Calculated properties

Zn6S3Se2Te [P3m1, #156]
functional: TASK
harmonic average of the effective mass of holes over crystal directions: 0.352 m0

GaAl3C2O2 [Fmm2, #42]
functional: SCAN+rVV10
remark: doubtful
harmonic average of the effective mass of holes over crystal directions: 0.584 m0